Calculated properties

PBEsol on r2SCAN geometries run on RuAl (ruthenium aluminide) (space group Pm-3m, No. 221), Zn impurity, rich limits set by the pure elements or spontaneous vacancies, ignoring other compounds (remark: the same calculation in r2SCAN missed its lab check; this route is in doubt) finished: activation energy for Ru-vacancy-mediated diffusion at equilibrium under Ru-rich conditions, referenced to the most stable site = 4.07 eV, Q (V_Al mechanism, equilibrium, Ru-rich, from the most stable site) = 5.65 eV, Q (V_Ru mechanism, equilibrium, Al-rich, from the most stable site) = 2.78 eV, activation energy for Al-vacancy-mediated diffusion at equilibrium under Al-rich conditions, referenced to the most stable site = 9.38 eV